Simulation summary

compound  system  method  remark  energy released on relaxing charge state +4 from the equilibrium geometry of charge state +3 to its own [eV]  Huang–Rhys factor S for relaxation in charge state +4 from the geometry of charge state +3  1D effective phonon energy ħΩ, charge +4, +4/+3 CCD [meV]  energy released on relaxing charge state +3 from the equilibrium geometry of charge state +4 to its own [eV]  Huang–Rhys factor S for relaxation in charge state +3 from the geometry of charge state +4  1D effective phonon energy ħΩ, charge +3, +4/+3 CCD [meV]
baddeleyite-type hafnium dioxide  substitutional C on the O site, on the O site with 3 Hf neighbours at a mean 2.08 Å, net spin 0 μB at charge +4 and 1 μB at charge +3, in a metastable form at charge +3  r²SCAN  it has rearranged away from the named sites; such values missed their lab check  1.38  33  37  1.11  27  36